DFT results

DD-RSH-CAM with spin-orbit coupling run on tungsten hexaazide (W(N3)6) (P-3) finished: calculated bandgap energy = 3.9 eV
DD-r2SCANH with spin-orbit coupling run on defect chalcopyrite zinc aluminum selenide finished: calculated bandgap energy = 3.8 eV; vs experiment: band gap = 3.68 eV (single crystal, 10 K, direct, from A exciton series limit, E||c, excitonic reflection spectra)
r2SCAN+rVV10 run on Au3Sn2Yb2 (R-3m) finished: calculated bandgap energy = 0.0 eV
DFT-r2SCAN run on AlP15Pd48 (Cm) finished: calculated bandgap energy = 0.0 eV
G0W0 with spin-orbit coupling run on Zn2GeSiP4 (I-4) finished: calculated bandgap energy = 2.0 eV
DFT-r2SCAN run on Au2NaY (Fm-3m), without spin polarization finished: calculated bandgap energy = 0.0 eV
r2SCAN+rVV10 run on silicon nitride imide (Si2N3H) (Cmc21) finished: calculated bandgap energy = 5.7 eV
DFT-HSE06 run on CdN2W (P63/mmc) finished: calculated bandgap energy = 0.0 eV